rutile HfO2(001) [P42/mnm, #136], 9.6 Å film
functional: DFT (r2SCAN)
ionization potential: 6.24 eV

monoclinic Ca2LaTaO6(010) [C2/m, #12], 5.9 Å film
functional: r2SCAN+D3(BJ)-ATM
ionization potential: 5.28 eV

monoclinic InSb5Te9 [Cm, #8], two-dimensional crystal, 2 layers
functional: r2SCAN+D3(BJ)
remark: doubtful
ionization potential: 5.04 eV

CuIrS2, (11-20) thin film, about 14 Å thick (on the ordered crystal's own axes)
functional: BLYP
ionization potential: 4.82 eV

trigonal CsHgInCl6(11-20) [P312, #149], 10.1 Å film
functional: hybrid DFT (HSE06)
ionization potential: 8.32 eV

trigonal SrAg2SeTe(11-20) [P3m1, #156], 4.5 Å film
functional: MS0
ionization potential: 4.56 eV

monoclinic Ba2CN2I2(010) [C2/m, #12], 7.1 Å film
functional: vdW-DF2
ionization potential: 5.19 eV

orthorhombic CuBiSF2(110) [Cmcm, #63], 14.7 Å film
functional: HLE16
ionization potential: 6.89 eV

CsPb2Cl5 [Immm], (100) surface, 6.5 Å film
functional: HSEsol
ionization potential: 6.72 eV

CoFCl, V_Cl× in a sheet, 36-atom cell
functional: hybrid DFT (HSE06)
remark: doubtful
ionization potential: 5.27 eV

rhombohedral InCrO3(10-11) [R-3, #148], 8.6 Å film
functional: DFT (r2SCAN)
ionization potential: 5.16 eV

Cd3ZnS3Te [P3m1], (11-20) surface, 10.3 Å film
functional: DFT-PBEsol
ionization potential: 5.36 eV

monoclinic Na2HgF4(001) [C2/m, #12], 15.3 Å film
functional: vdW-DF3-opt2
ionization potential: 6.73 eV

LiTl2TiCl6 [P-3m1], (10-10) surface, 11.9 Å film
functional: hybrid DFT (HSE06)
ionization potential: 5.87 eV

CsAuSe3 [C2/c], (001) surface, 7.1 Å film
functional: HISS+SOC
ionization potential: 5.67 eV

trigonal HfSTe [P3m1, #156], two-dimensional crystal, 2 layers
functional: r2SCAN+D3(BJ)
ionization potential: 4.80 eV

BiPO4 [Cmcm], (100) surface, 3.5 Å film
functional: hybrid DFT (HSE06)
ionization potential: 8.26 eV

tetragonal Na2MgSnSe4(100) [I-4, #82], 17.2 Å film
functional: DFT-PBEsol
ionization potential: 5.77 eV

Nb3TeCl7, neutral Cl vacancy (site 3 of 3) in a sheet, 33-atom cell
functional: DFT-PBEsol
remark: doubtful
ionization potential: 4.96 eV

orthorhombic Cd3Hg2Te5(100) [Imm2, #44], 4.6 Å film
functional: PBEsol+D3
ionization potential: 5.33 eV

CaGeSeO6 [P312], (11-20) surface, 9.8 Å film
functional: hybrid DFT (HSE06)
ionization potential: 8.36 eV

monoclinic InSbS [Cm, #8], two-dimensional crystal, 1 layer
functional: rev-vdW-DF2
remark: doubtful
ionization potential: 6.59 eV

Al4AsSb3 [P3m1], (11-20) surface, 10.6 Å film
functional: DFT (r2SCAN)
ionization potential: 5.24 eV

trigonal LaAuZnAs2(11-20) [P3m1, #156], 6.5 Å film
functional: vdW-DF3-opt1
ionization potential: 4.22 eV